{"compound": "amorphous SiO2 film surface with an areal OH density of 4.1/nm²", "system": "reaction O-H* + RuO4 → O-RuO3(OH)* at a full inhibitor layer of methanesulfonic acid (bound by MeSO3H + OH* → CH3SO3* + H2O; 3.4 per nm²), supercell area 1.45 nm², p_gas = 10 Pa", "method": "transition-state theory on rev-vdW-DF2//r²SCAN+rVV10", "remark": "not checked against measurements; one patch of a glass that a learned potential made; the slab has a lower form; with estimated vibrations", "log10 of the surface reaction rate constant relative to the adsorbed state, k in s⁻¹, T = 250 °C": -6.7}